First-principles data

Li2HgGeS2Se2 (Fmm2), +2% biaxial strain in the (001) plane
functional: WC
average electron effective mass: 0.16 m₀

tetragonal ordered AlAs0.25Sb0.75 (I-42m)
functional: revTPSS
average electron effective mass: 0.23 m₀

cubic Cs3SO4H (P-43m)
functional: GGA-PBEsol
average electron effective mass: 0.52 m₀

monoclinic SnAgFrCl2F4 (C2)
functional: r2SCAN+rVV10
average electron effective mass: 0.58 m₀

monoclinic CdCu2SiSe2Te2 (C2)
functional: GGA-PBEsol
average electron effective mass: 0.06 m₀

cubic cesium platinum iodide (Fm-3m), ε_biax = -0.75% in the (111) plane
functional: GGA-PBEsol
average electron effective mass: 0.31 m₀

orthorhombic C3Se2 (Cmce)
functional: HSE06+D3(BJ)
average electron effective mass: 1.00 m₀

orthorhombic carbon diselenide (Pbcn), under 6 GPa
functional: SG4
average electron effective mass: 0.55 m₀